Calculated properties

AlGa<sub>3</sub>Ni<sub>4</sub> in Im-3m by r²SCAN → modulus of rigidity 58 GPa, modulus of elasticity in tension 156 GPa
YHI2 in P63/mmc by r2SCAN+rVV10 → modulus of rigidity 16 GPa, modulus of elasticity in tension 40 GPa
W2TeSe3 in R3m by r²SCAN → modulus of rigidity 23 GPa, modulus of elasticity in tension 56 GPa
CuNiPtTe<sub>3</sub> in C2/m by r2SCAN+rVV10 → modulus of rigidity 21 GPa, modulus of elasticity in tension 55 GPa
Ge<sub>2</sub>PtSe<sub>6</sub> in C2/m by r2SCAN+D4 → modulus of rigidity 23 GPa, modulus of elasticity in tension 57 GPa
dizirconium silicide in I4/mcm by r²SCAN → modulus of rigidity 96 GPa, modulus of elasticity in tension 232 GPa
AuThN in P4/nmm by r²SCAN → modulus of rigidity 21 GPa, modulus of elasticity in tension 59 GPa
Cs2K2PdTe2Cl2 in Pbam by r2SCAN+rVV10 → modulus of rigidity 11 GPa, modulus of elasticity in tension 29 GPa
GaNiPt<sub>2</sub> in P4/mmm by r²SCAN → modulus of rigidity 92 GPa, modulus of elasticity in tension 243 GPa
BiScTh in I4/mmm by r2SCAN+rVV10 → modulus of rigidity 33 GPa, modulus of elasticity in tension 86 GPa
MoO<sub>3</sub>Tl in Pm-3m by r2SCAN+rVV10 → modulus of rigidity 112 GPa, modulus of elasticity in tension 287 GPa
LiO<sub>7</sub>V<sub>6</sub> in R-3m by r²SCAN → modulus of rigidity 82 GPa, modulus of elasticity in tension 212 GPa
O<sub>8</sub>P<sub>2</sub>ZnZr in I-4m2 by r²SCAN → modulus of rigidity 76 GPa, modulus of elasticity in tension 200 GPa
AlN<sub>8</sub>Ti<sub>7</sub> in Fm-3m by r²SCAN → modulus of rigidity 194 GPa, modulus of elasticity in tension 476 GPa
CrF<sub>6</sub>Li in R-3 by r2SCAN+U → modulus of rigidity 20 GPa, modulus of elasticity in tension 44 GPa
LiORb in Pnma by r²SCAN → modulus of rigidity 13 GPa, modulus of elasticity in tension 35 GPa
Cs<sub>2</sub>Te<sub>2</sub>Zn in Ibam by r²SCAN → modulus of rigidity 6 GPa, modulus of elasticity in tension 16 GPa
As<sub>2</sub>CdSn<sub>2</sub> in R-3m by r2SCAN+rVV10 → modulus of rigidity 27 GPa, modulus of elasticity in tension 70 GPa
Ba<sub>4</sub>Hf<sub>2</sub>Nb<sub>4</sub>O<sub>13</sub> in I4/mmm by r²SCAN → modulus of rigidity 91 GPa, modulus of elasticity in tension 230 GPa
CeO<sub>6</sub>Sr<sub>2</sub>Zr in P2<sub>1</sub>/c by r²SCAN → modulus of rigidity 66 GPa, modulus of elasticity in tension 171 GPa
NbO<sub>4</sub>Sn in Cm by r²SCAN → modulus of rigidity 61 GPa, modulus of elasticity in tension 161 GPa
Ge<sub>3</sub>O<sub>8</sub>Zn<sub>2</sub> in Cmc2<sub>1</sub> by r²SCAN → modulus of rigidity 86 GPa, modulus of elasticity in tension 223 GPa
AsInTe<sub>2</sub>Zn<sub>2</sub> in Pmn2<sub>1</sub> by r2SCAN+rVV10 → modulus of rigidity 26 GPa, modulus of elasticity in tension 67 GPa
PdSe<sub>2</sub>Zn in P4<sub>2</sub>/mmc by r²SCAN → modulus of rigidity 14 GPa, modulus of elasticity in tension 38 GPa
CdNa<sub>2</sub>O<sub>2</sub> in I4/mmm by r²SCAN → modulus of rigidity 19 GPa, modulus of elasticity in tension 50 GPa
Gd<sub>8</sub>O<sub>32</sub>RhTa<sub>7</sub> in P1 by r²SCAN → modulus of rigidity 58 GPa, modulus of elasticity in tension 151 GPa
CuAl3As2Se2 in P-4m2 by r²SCAN → modulus of rigidity 37 GPa, modulus of elasticity in tension 95 GPa
BaLaO<sub>8</sub>Y<sub>4</sub> in Amm2 by r²SCAN → modulus of rigidity 68 GPa, modulus of elasticity in tension 174 GPa
gadolinium aluminum garnet (Gd<sub>3</sub>Al<sub>5</sub>O<sub>12</sub>) by r²SCAN → modulus of rigidity 109 GPa, modulus of elasticity in tension 273 GPa
CsI<sub>6</sub>RbSn<sub>2</sub> in P2<sub>1</sub>/m by r2SCAN+rVV10 → modulus of rigidity 7 GPa, modulus of elasticity in tension 19 GPa
LiZnAsS4 in I-4 by r2SCAN+rVV10 → modulus of rigidity 15 GPa, modulus of elasticity in tension 40 GPa
O<sub>7</sub>Ti<sub>2</sub>Zn<sub>3</sub> in Cmc2<sub>1</sub> by r²SCAN → modulus of rigidity 77 GPa, modulus of elasticity in tension 200 GPa